vanadium trialuminide (Al3V) (I4/mmm), disorder due to antisite defects, D022 structure, Bragg-Williams order parameter 0.00 (1 = perfect order, 0 = random), initialized ferromagnetically by DFT-PBEsol (remark: a cell changed shape, which a film might not allow) => mean absolute value of the on-site magnetic moments mi 0.00 μB, maximum absolute atomic magnetic moment 0.23 μB
dicobalt silicide (Co2Si) (Pnma), vacancies created by randomly removing Si atoms, defect site fraction 6.2/100 overall, 19% on Si sites, spin-polarized with FM initial guess by DFT-PBEsol (remark: any ferromagnetism of this host is weak, and may not be real; not fully relaxed) => mean absolute value of the on-site magnetic moments mi 0.45 μB, maximum absolute atomic magnetic moment 1.58 μB